Simulation summary

- rhombohedral Sc6IrO12 (space group R-3): HISS calculated band gap 2.91 eV
- orthorhombic Ti5Ge (space group Cmmm), (0 1 0) facet, 19.1 Å film: HSE06 hybrid DFT electronic DOS in a window of about ±0.2 eV centered on the Fermi energy 0.774 states/eV per atom
- tetragonal ScCoC2 (space group P4/nmm), (1 0 0) facet, 15.0 Å film: HISS WF 3.69 eV
- orthorhombic WMo2Ge6 (space group Fmmm), (1 0 0) facet, 7.0 Å film: DFT (PBEsol) WF 4.41 eV